Simulation summary

- BaMg2O3 [Immm], no spin: r2SCAN ΔE_f -2.82 eV atom⁻¹